Calculated properties

formula  space group  case  theory  remark  result
HfTeO5  C2/c, monoclinic  at 600 K  r2SCAN  -  lattice thermal conductivity (a) 8.8 W/(m K); lattice thermal conductivity (b) 4.6 W/(m K); lattice thermal conductivity (c) 4.2 W/(m K)
AgPS  Pnma  electrons  HSE06 with spin–orbit coupling  -  Seebeck coefficient at 600 K (doping 1e+18 per cm³) -644 μV/K; Seebeck coefficient at 600 K (doping 1e+19 per cm³) -447 μV/K; Seebeck coefficient at 600 K (doping 1e+20 per cm³) -250 μV/K; Seebeck coefficient at 600 K (doping 1e+21 per cm³) -70 μV/K
antiperovskite Y3SnC  -  -  r2SCAN  without LO-TO splitting  highest zone-center phonon frequency 411 cm-1
HoBi  Fm-3m, cubic  -  r2SCAN+rVV10  -  strongest Raman line efficiency 0 ×10⁻⁹ per cm per sr; total Raman efficiency 0 ×10⁻⁹ per cm per sr
Mg2InPN4  Pmn21, orthorhombic  -  r2SCAN  signs depend on the cell's orientation  ions' part of the Pockels coefficient (r33) -1.22 pm/V; ions' part of the Pockels coefficient (r23) 0.70 pm/V; ions' part of the Pockels coefficient (r42) 0.42 pm/V; ions' part of the Pockels coefficient (r51) 0.34 pm/V; ions' part of the Pockels coefficient (r13) 0.64 pm/V
Zr5TaSi4  P4/m, tetragonal  -  r2SCAN  -  mean on site force constant (Zr) 190 N/m; mean on site force constant (Ta) 179 N/m; mean on site force constant (Si) 179 N/m
Ag3Hg2In3Te8  P-4, tetragonal  -  HSE06 with spin–orbit coupling  -  undoped Seebeck coefficient (300 K) -615 μV/K; undoped Seebeck coefficient (600 K) -299 μV/K; undoped Seebeck coefficient (900 K) -198 μV/K
CH4N3Rb  Pnma, orthorhombic  conduction electrons  r2SCAN with spin–orbit coupling  -  Seebeck coefficient at 900 K (doping 1e+18 per cm³) -773 μV/K; Seebeck coefficient at 900 K (doping 1e+19 per cm³) -575 μV/K; Seebeck coefficient at 900 K (doping 1e+20 per cm³) -376 μV/K; Seebeck coefficient at 900 K (doping 1e+21 per cm³) -176 μV/K
Ag3SnF7  Cm  -  r2SCAN  -  strongest Raman line 530 cm-1; strongest Raman line percent of area 66; strongest Raman line efficiency 240 ×10⁻⁹ per cm per sr; total Raman efficiency 370 ×10⁻⁹ per cm per sr; mean electronic permittivity 2.91
BaSrSiS4  P21/m, monoclinic  -  r2SCAN+rVV10  -  percent change of axes for 1 percent of volume (a) 0.56; percent change of axes for 1 percent of volume (b) 0.33; percent change of axes for 1 percent of volume (c) 0.05
IrF4  Fdd2, orthorhombic  at 600 K  r2SCAN  -  lattice thermal conductivity (a) 2.4 W/(m K); lattice thermal conductivity (b) 2.7 W/(m K); lattice thermal conductivity (c) 1.2 W/(m K)
AgCSO3F3  R-3, rhombohedral  holes  HSE06 with spin–orbit coupling  -  highest power factor over relaxation time (300 K) 11 ×10¹⁰ W/(m K² s); highest power factor over relaxation time (600 K) 16 ×10¹⁰ W/(m K² s); highest power factor over relaxation time (900 K) 18 ×10¹⁰ W/(m K² s)
BaMg2Sn2  P4/nmm, tetragonal  -  HSE06 with spin–orbit coupling  -  undoped carriers of each sign (300 K) 6.1e+20 per cm³; undoped carriers of each sign (600 K) 6.1e+20 per cm³; undoped carriers of each sign (900 K) 6.4e+20 per cm³
ordered Mg0.8Cd0.2S  I-4m2, tetragonal  holes  HSE06 with spin–orbit coupling  -  Seebeck coefficient at 600 K (doping 1e+18 per cm³) 734 μV/K; Seebeck coefficient at 600 K (doping 1e+19 per cm³) 536 μV/K; Seebeck coefficient at 600 K (doping 1e+20 per cm³) 338 μV/K; Seebeck coefficient at 600 K (doping 1e+21 per cm³) 144 μV/K
Ta12MoO33  C2, monoclinic  -  r2SCAN  signs depend on the cell's orientation  second-harmonic coefficient (d23) 0.67 pm/V; second-harmonic coefficient (d16) -0.67 pm/V; second-harmonic coefficient (d14) -0.09 pm/V; second-harmonic coefficient (d22) -0.02 pm/V
ZnMnTe2  P-4m2, tetragonal  -  HSE06  -  electronic permittivity 6.71; refractive index 2.59; birefringence 0.023; reflectance below the gap 0.196; electronic polarisability 18.4 Å³ per formula unit